Calculated properties

We ran LAK + Landauer transport on N at the Σ11 [11̄0] symmetric tilt grain boundary with (113) boundary plane in fcc Rh (at interstitial sites, 1.19 atoms nm⁻² of solute) (remark: the same calculation in r2SCAN missed its lab check on pure metals' clean boundaries; may not be converged) and found that its excess specific resistance relative to the clean boundary is 0.045 fΩ m², its specific resistance is 0.231 fΩ m², its average reflection probability R is 35.4 % and its Landauer–Büttiker conductance per unit area is 1.535 ×10¹⁵ S/m².